{"compound": "loss of one H atom from adsorbed CCHCHCHC(C)CHC to the Ru(0001) surface, leaving CCHC(C)CHCHCC* and H*, at a CN precoverage of 2.0 per nm²", "system": "1.02 nm² cell", "method": "harmonic transition-state theory on rev-vdW-DF2", "remark": "this method missed its lab check on clean surfaces' barriers", "200 °C forward rate constant, log10(k/s⁻¹)": -0.8, "300 °C forward rate constant, log10(k/s⁻¹)": 1.8, "400 °C forward rate constant, log10(k/s⁻¹)": 3.5, "log₁₀(k_−1/s⁻¹), reverse step, per site with θ = 1 for each reacting adsorbate, T = 300 °C": 4.0}